First-principles data

harmonic transition-state theory on r²SCAN+rVV10//rev-vdW-DF2 predicts that NH₃* → NH₂* + H* on Ru(0001) already carrying 9.8 × 10¹⁴ CO/cm² (1.02 nm² cell) (remark: the same calculation in rev-vdW-DF2 missed its lab check on clean surfaces' barriers; any barrier to entering the layer is left out) has a log10 of the reactive uptake coefficient at 300 °C, excluding site blocking by the layer of -2.0.